At the r2SCAN+rVV10 level, a gain peak (mostly the O-H stretch of weakly hydrogen-bonded OH bonded to Si) in the infrared difference spectrum (after less before, reacting groups only, field normal to the surface, 20 cm-1 line width) of the step O-Ru(C5H5)* + H2O + H2O → O-Ru(OH)* + CpH + H2O (earlier: RuCp2 binds at O-H and loses Cp as CpH) on (101) surface of α-cristobalite SiO2 with 4.9 Q³ silanols/nm² (A_cell = 1.6 nm²) (remark: such values missed their lab check in r2SCAN+rVV10; the product may have lower forms) shows a harmonic wavenumber of 3757 cm-1.